Simulation summary

Calculations on ZrS2 (P-3m1) (1T polytype, in shear on (0001) along [-1100], other stresses relaxed) with r²SCAN+rVV10 (remark: the indices depend on the axes' setting, which may be turned 180° about c from the usual one) yield a gap between the layers (at 0% shear strain) of 2.973 Å, a gap between the layers (at 1.4% shear strain) of 2.975 Å, a gap between the layers (at 3.5% shear strain) of 2.989 Å, a gap between the layers (at 7% shear strain) of 3.035 Å, a gap between the layers (at 10.5% shear strain) of 3.107 Å and a gap between the layers (at 12.2% shear strain) of 3.149 Å.